compound; symmetry; case; theory; magnetic moment [μB per atom]
BaScIrO₆ (112̄0) surface; P312; 10.6 Å film; DFT-PBEsol; 0.11
FeBi2SnO6; P21/c; (010) surface, 9.0 Å film; DFT-HSE06; 0.40
SmMnSi; P4/nmm; (100) surface, 5.9 Å film; DFT-PBEsol; 2.63
Eu (0001) surface; P6₃/mmc; 12.2 Å film; DFT-HSE06; 7.83